A surface Rh atom (bonded to 9 Rh, and to Ti of the adsorbate; level with the adsorbate-free surface's top heavy atom) beside intact adsorbed TiF4 on bare Rh(111) (coverage 1.01 per nm²) was studied in RPBE ΔSCF on r2SCAN+rVV10 geometries (remark: its lab check passed, but had no case like this), where its binding energy of the Rh 3d5/2 photoemission line (zero at the Fermi level, calibrated using one measured line) equals 306.95 eV and its Rh 3d5/2 core-level shift with respect to the substrate line equals -0.27 eV.